Calculated properties

Task: estimate the r2SCAN meta-GGA result for S on As's site next to a vacancy of Ga in CuAu-I ordered InGaAs2 [P-4m2] (an ordered alloy).
Answer: ε(-/2-) − E_v 0.23 eV

Task: estimate the HSE06 hybrid DFT result for hafnium substituting for niobium (Hf_Nb) in cubic Au3 Nb1 Te4 [P-43m].
Answer: ε(0/-) − E_v 0.05 eV and E_c − ε(0/-) 1.52 eV